Simulation summary

ordered Sn0.9Si0.1 [R3m]; DFT-PBEsol; minimum optical phonon frequency ω_min at the Γ point (imaginary modes negative) 26.01 cm^-1